First-principles data

- reaction Ru(CH3C(CH)CHC(CH2)CH3)* → Ru* + CH3C(CH)CHC(CH2)CH3* on Ru(10-15) precovered with 13.3 O per nm², surface cell area 1.35 nm²: rev-vdW-DF2 (remark: this method puts whole depositions too far uphill; the layer rearranges into a higher form than its reference, and a lower one may exist; the search may have missed a lower arrangement of the layer) ΔE of reaction with adsorbates at infinite separation 0.50 eV
- Si4O5N2 in the amorphous state, reaction Si-N + H2 → Si-H + H-N of one molecule with one Si-N bond, one typical site, r(Si–N) = 1.73 Å, CN of attacked Si = 2 O + 2 N, CN of leaving N = 3 Si, θ(Si–N–Si) = 131°, 131° from the reacting bond: r2SCAN on r2SCAN+rVV10 geometries (remark: the same calculation in r2SCAN+rVV10 missed its lab check on reaction energies; a learned potential made the glass; the attacked bond doesn't fully break) ΔE_rxn (vs. free molecule + empty glass, negative = favourable) 1.60 eV
- (10-10)-oriented β-Si3N4 covered by NH2 and NH species at respective areal densities of 4.5 and 4.5 per nm², etch step (*N)3Si(NH2) + HCl(g) → (*N)3SiCl + NH3(g) (HCl replacing NH2), 1.32 nm² surface cell: HSE06-D3(BJ)//r2SCAN+rVV10 with a ωB97M-V cluster correction (remark: not checked against measurements) energy of the separated products relative to the separated reactants -0.30 eV, energy of the adsorbed products relative to the separated reactants -0.71 eV, desorption energy E_des of the volatile product 0.41 eV
- CH3NC(CH3)NCH2 loss from adsorbed Cu(CH3NC(CH3)NCH2) to give Cu* + CH3NC(CH3)NCH2* on Al/Cu-terminated η2-CuAl(001) (b < c < a setting): optB88-vdW//rev-vdW-DF2 (remark: this method puts whole depositions too far uphill) ΔE of reaction with adsorbates at infinite separation -0.23 eV
- the reaction C6H6* → cyclo[CCHCHCHCHCH]* + H* on Si/Ti-terminated C54-TiSi2(131) (axes a < b < c): rev-vdW-DF2 (remark: not checked against measurements) ΔE of reaction with adsorbates at infinite separation 0.11 eV
- the reaction SiH3N(C(CH3)(NCH(CH3)2))(CH(CH3)2)* → SiH2N(C(CH3)(NCH(CH3)2))(CH(CH3)2)* + H* on Co/Si-terminated CoSi2(110): optB88-vdW//rev-vdW-DF2 (remark: not checked against measurements; a lower, chelated state may have been missed) ΔE of reaction with adsorbates at infinite separation -1.30 eV
- elementary step Si2H6* → 2 SiH3* on HfSi(210) with Si termination (indexed with b < c < a): RPBE//rev-vdW-DF2 (remark: not checked against measurements; an adsorbate has partly split) ΔE of reaction with adsorbates at infinite separation 0.02 eV
- unmodified anatase TiO2(001), etch step SF4(g) → F (on 1 Ti) + SF3 (on 1 O), with the surface's Ti-O parted (SF4 breaking its S-F bond), 1.28 nm² surface cell: HSE06-D3(BJ)//r2SCAN+rVV10 (remark: not checked against measurements; the surface is metastable, as it has a lower form) reaction energy relative to the separated reactants -2.51 eV
- C2H2* dissociation to CHC* + H* on the (110) face of Al-terminated D0₂₃ (ZrAl3-type) ZrAl3: r2SCAN+rVV10//rev-vdW-DF2 (remark: not checked against measurements) ΔE of reaction with adsorbates at infinite separation 0.99 eV
- reaction SiI* + H* → HI* + Si* on Si/Ti-terminated Ti5Si3(0001): optB88-vdW//rev-vdW-DF2 (remark: not checked against measurements; the program warned about an electronic state) ΔE of reaction with adsorbates at infinite separation 2.07 eV
- elementary step AlH(CH3)2* → AlH(CH3)* + CH3* on NiAl(110) (Al/Ni termination) precovered with 7.5 CH3 per nm², surface cell area 0.94 nm²: optB88-vdW//rev-vdW-DF2 (remark: this method puts whole depositions too far uphill; the layer rearranges into a lower form than its reference; an adsorbed state may be short-lived) ΔE of reaction with adsorbates at infinite separation -0.29 eV
- BPSG (Si28B6P4O75 model, Si:B:P = 14:3:2), reaction P=O + HCl → P(Cl)-OH of one molecule with one P=O bond, lowest among the bonds of this kind examined: r2SCAN on r2SCAN+rVV10 geometries (remark: the same calculation in r2SCAN+rVV10 missed its lab check on reaction energies; the glass is a bond-switching model) ΔE_rxn (vs. free molecule + empty glass, negative = favourable) 0.54 eV